According to vdW-DF3-opt1, the (11-20) surface of CdZn3Se2Te2 (R3m) (6.3 Å film) has an electron affinity of 4.06 eV. According to LDA, SnGe4S2Se3 (11-20) (R3m) (7.8 Å thick) (remark: doubtful: the cells may differ in a second way, such as a distortion that only some of them made, so their differences needn't come from the stated change) has an electron affinity of 4.27 eV. According to rev-vdW-DF2, Zn2MgS2Se (1 0 0) (Imm2) (3.9 Å thick) has an electron affinity of 3.61 eV. At the GGA-PBEsol level, Fr2Te3 (1 1 0) (Cmc2_1) (13.9 Å thick) shows an electron affinity of 3.28 eV.